rhombohedral Cd$_{3}$Zn$_{2}$S$_{2}$Te$_{3}$(11$\bar{2}$0) surface (R3m, no. 160), 8.5 Å thick film; hybrid DFT (HSE06); electron affinity χ: 3.60 eV
TlAsTe2 (R3m), (11-20) surface, 10.4 Å film; HSE03; electron affinity χ: 3.62 eV